Simulation summary

C16H18ClN3O [P-1]
functional: r2SCAN+rVV10
E(VB) − E(VB−1): 0.01 eV